Simulation summary

Formula	Symmetry	System	Method	Remark	Result
Ag₂TeI₆	-	sheet	HSE06	-	ionisation energy 6.60 eV
Zr₆SiGe₅	#5	-	r2SCAN	-	density of states N(E) averaged over approximately EF ± 0.4 eV 0.348 states/eV per atom; ZrSi–ZrGe mixing energy (Cmcm endmembers as reference) 3.933 meV per atom
LiCl₂	#2	-	HSE06	-	calculated Eg (direct) 4.199 eV
LiAgGa₂S₄	#82	-	TASK	-	calculated maximum bandgap in the neighbourhood of the Fermi energy 3.410 eV; calculated ε(lowest unoccupied) − ε(highest occupied) 3.410 eV
BaFeRhP2	I-4m2	neutral Rh-on-Fe antisite, 25-atom cell, from the pure elements	r2SCAN	-	energy of formation -1.17 eV
MnCoAl2	Fm-3m	neutral Al vacancy, 32-atom cell	PBEsol+DMFT	-	maximum PM-phase persistent d-shell moment 3.228 μ_B; max. d-shell μ_inst 3.428 μ_B
LaPd₄Sn₆(001) slab	#121	t_film = 10.0 Å	PBEsol	-	work function φ 4.43 eV
Ba₂YB₂O₆Cl	#11	Sr-for-Y substitution, 1/4 substitution	r2SCAN	-	total magnetization of the cell 0.999 μ_B; largest atomic spin magnetic moment 0.074 μ_B
AlBr₄	#2	-	HSE06+D3(BJ)	-	calculated maximum bandgap in the neighbourhood of the Fermi energy 3.466 eV; calculated ε(lowest unoccupied) − ε(highest occupied) 3.466 eV
ilmenite-type CdSnO₃	-	Ag-for-Sn substitution, dopant: Ag, 12.5%	PBEsol	-	total magnetization of the cell 1 μ_B; largest atomic spin magnetic moment 0.335 μ_B
CaYAl₂Si₂	#12	-	HSE06	-	calculated E_gap 0.00 eV
Ba2Rh	P-3m1	neutral Ba vacancy, 27-atom cell, Ba-rich	r2SCAN	doubtful: two programs disagree under PBEsol	energy of formation 2.50 eV
Sc8Si	I4/mmm	-	r2SCAN	-	a-axis lattice constant 9.874 Å; c lattice constant 4.201 Å; volumetric mass density 3.143 g/cc; average nearest-neighbor distance ⟨dNN⟩ 3.075 Å; average distance from Sc to its 12 nearest neighbors 3.199 Å
ordered Cs₀.₆Li₀.₄Br	#8	-	GW (G0W0 from r2SCAN)	-	calculated maximum bandgap in the neighbourhood of the Fermi energy 6.699 eV; calculated ε(lowest unoccupied) − ε(highest occupied) 6.699 eV
TaMoSe3Te	Cm	sheet, 1 layer	HSE06+D3(BJ)	-	electron affinity χ 5.04 eV
Co2PdNi5	R3m	(11-20) surface, 6.3 Å film	r2SCAN	-	work function φ 4.45 eV
SrH₂S₂	#164	sheet, 2 layers thick	rVV10	doubtful: two programs disagree under rVV10	me* 0.38 m_e
Ir2SbAsS2	P21	-	r2SCAN	-	hole effective mass (harmonic mean over directions) 0.508 m_e; IrSbS–IrAsS mixing energy (P213 endmembers as reference) 33.55 meV per atom
Zn2SnSe4	P-42m	-	HSE06	-	calculated E_gap 1.48 eV
ordered SnS₁.₅Se₀.₂₅Te₀.₂₅	#156	Al-for-Sn substitution (site 4 of 4), 1/16 substitution	PET-OMAD-S (machine-learned potential)	doubtful: it includes the strain energy of another functional's geometry	substitution energy E_sub -0.78 eV
In₃P₂As(101̄0) slab	#186	t_film = 3.6 Å	HSEsol	-	electron affinity χ 3.35 eV
TaAt₄	#12	S-for-At substitution (site 3 of 3), 1/24 substitution	optB86b-vdW	-	calculated ε(lowest unoccupied) − ε(highest occupied) 0.000 eV
ordered Sn₀.₅Si₀.₅N	#46	-	r2SCAN	-	volume per atom 12.6 A^3/atom
KCeSiS₄	#4	-	HSE06	-	calculated ε(lowest unoccupied) − ε(highest occupied) 3.186 eV; largest atomic spin magnetic moment 0.982 μ_B